Computed values

1. monoclinic Ag3Al2Zn4 (C2/m): r2SCAN interband contribution to ε2 at 3 eV 11, interband contribution to ε2 at 5 eV 2.6
2. FeTaSe3 (P21/m): r2SCAN+rVV10 ωp 0.61 eV, square root of the mean-square Fermi velocity 1.93 ×10⁵ m/s, λ × ρ0 291 ×10⁻¹⁶ Ω m², minimum plasma frequency 0.26 eV, max. plasma freq. 0.86 eV, resistivity–mean free path product along the best axis 162 ×10⁻¹⁶ Ω m²
3. orthorhombic AgPtY2 (Pmc2_1): r2SCAN number of electrons in occupied 4d states per Y atom 2.0, occupied Y 4d band centre relative to EF -2.26 eV, number of electrons in occupied 5d states per Pt atom 9.0, occupied Pt 5d band centre relative to EF -3.39 eV, number of electrons in occupied 4d states per Ag atom 9.7, occupied Ag 4d band centre relative to EF -5.65 eV
4. tetragonal AlPd5Sn (P4/mmm): r2SCAN interband contribution to ε2 at 3 eV 10, interband contribution to ε2 at 5 eV 5.5
5. orthorhombic Mg3Pt2Sn (Pmc2_1): r2SCAN ⟨q_Bader⟩(Mg) 1.56 e, ⟨q_Bader⟩(Pt) -2.54 e, ⟨q_Bader⟩(Sn) 0.38 e
6. monoclinic PrRb2S4U (P2/m): r2SCAN+rVV10 enthalpy of formation -1.9 eV atom⁻¹
7. trigonal Cr2O6Ta (P-31m): r2SCAN+U N(EF) 0.50 per eV per atom
8. MgNiCo5O12 (P1): r2SCAN+U+rVV10 45 component of the elastic stiffness tensor in Voigt notation -0.1 GPa, 46 component of the elastic stiffness tensor in Voigt notation 2.8 GPa, 56 component of the elastic stiffness tensor in Voigt notation 0.2 GPa